Simulation summary

Task: estimate the HSE result for B replacing Si near the interface of a SiO2 overlayer on Si3N4 (site with 1 N and 3 O neighbors in amorphous SiO2, 0.8 Å away from interface 2) (remark: one site in one model; this method missed its lab check).
Answer: isotropic N-14 hyperfine coupling of the atom with the most spin (charge state 0) 26.7 MHz

Q: What does HSE give for a vacant O site with 2 N occupying 2 adjacent O sites, near the amorphous SiO2/amorphous InGaZnO4 interface (1.6 Å from interface 1 on the amorphous SiO2 side) (remark: one site in one model; this method missed its lab check)?
A: The isotropic N-14 hyperfine coupling of the atom with the most spin (charge state +5) is 10.0 MHz.

Task: estimate the HSE result for N on O's site with added F near the interface of amorphous HfO2 on amorphous In2O3 (0.6 Å into the amorphous In2O3 from interface 1) (remark: one site in one model; the defect moves or rebonds away from this site; its depth differs with its charge; this method missed its lab check).
Answer: isotropic N-14 hyperfine coupling of the atom with the most spin (charge state +3) 43.8 MHz

Task: estimate the HSE result for a Ga vacancy near the interface of a HfO2 layer on a GaN(0001) substrate (0.9 Å into the GaN from interface 1 (Ga-face (0001) GaN against HfO2), site bonded to 3 N + 1 O) (remark: one site in one model; the defect moves or rebonds away from this site; this method missed its lab check).
Answer: isotropic N-14 hyperfine coupling of the atom with the most spin (charge state +1) 26.3 MHz

Q: What does HSE give for gallium vacancy near the heterointerface of pseudomorphic Al0.5Ga0.5N grown on GaN(0001) (d = 1.0 Å from interface 1 into GaN, (0001) Ga-face of GaN abutting Al0.5Ga0.5N, NN: 4 N) (remark: one site in one model; this method missed its lab check)?
A: The isotropic N-14 hyperfine coupling of the atom with the most spin (charge state 0) is 12.3 MHz.

Task: estimate the HSE result for (V_O + N) near the interface of amorphous SiO2 with overlying orthorhombic HfO2(100) (orthorhombic HfO2 side, distance to interface 1 = 0.3 Å) (remark: one site in one model; this method missed its lab check).
Answer: isotropic N-14 hyperfine coupling of the atom with the most spin (charge state +2) 30.7 MHz

Task: estimate the HSE result for an O vacancy with added N near the interface of amorphous Al2O3 on amorphous In3GaZn2O8 (2.6 Å into the amorphous In3GaZn2O8 from interface 1) (remark: one site in one model; the defect moves or rebonds away from this site; this method missed its lab check).
Answer: isotropic N-14 hyperfine coupling of the atom with the most spin (charge state +4) 38.5 MHz

Task: estimate the HSE result for V_O with NH added, near the amorphous ZrO2/amorphous Al2O3 interface (0.1 Å from interface 1 on the amorphous Al2O3 side) (remark: one site in one model; this method missed its lab check).
Answer: isotropic N-14 hyperfine coupling of the atom with the most spin (charge state +1) 31.2 MHz